DFT results

r2SCAN meta-GGA predicts that Sc-for-Al substitution at the CSL interface of Al$_3$Sc(111) and Ti-terminated TiN(111) (most stable site, one antisite atom per 0.87 nm², matched at 1:4 surface cells, rotated by 0°, TiN strained by -3.4% and -3.4%) (remark: an idealized interface, with no sites tried inside the TiN) has a nearest-neighbour Sc-Sc distance of the antisite atom of 2.87 angstrom, a nearest-neighbour Sc-Al distance of the antisite atom of 2.89 angstrom, a μ$_{Hirshfeld}$ of the Sc antisite of 0.00 μB and a Voronoi cell volume of the Sc antisite atom of 17.9 Å³.